The reaction O-ZnCl* + H2O → O-Zn(OH)* + HCl (co-reactant's ligand exchange; following O-H* + ZnCl2 → O-ZnCl* + HCl; the grafted Zn is bonded to one O and one OH of the surface) on hydroxylated α-cristobalite SiO2(101) (single silanols, 4.9 OH/nm²) (1.63 nm² supercell) was studied in HSE06-D3(BJ)//r2SCAN+rVV10 (remark: r2SCAN+rVV10 missed its lab check on barriers), where its E(TS) − E(adsorbed reactants) equals 1.55 eV, its barrier height measured from the separated reactants equals 0.57 eV, its reverse energy barrier from the product state before desorption equals 0.08 eV and its effective barrier with desorption included (largest climb from any state to a later one along the reaction path) equals 1.92 eV.